Calculated properties

Calculations on BaCaSi₂ (barium calcium silicide) in Pmc2₁ with r²SCAN yield a colour parameter L* of 68, a CIELAB a* of 9, a CIELAB b* of -5 and a CIELAB chroma C* of 10. With r²SCAN, we obtain for the W-Mo compound W₃Mo₅ in Pmm2 a colour parameter L* of 80, a CIELAB a* of 1, a CIELAB b* of 0.00 and a CIELAB chroma C* of 1. With r²SCAN, we obtain for the Ac-Ag-Zn compound AcAg₂Zn₃ in P6/mmm a colour parameter L* of 82, a CIELAB a* of -1, a CIELAB b* of -3 and a CIELAB chroma C* of 3. With r²SCAN, we obtain for the Ba-Ir-Al compound BaIrAl₂ in R3̄m a colour parameter L* of 75, a CIELAB a* of 5, a CIELAB b* of 7 and a CIELAB chroma C* of 9.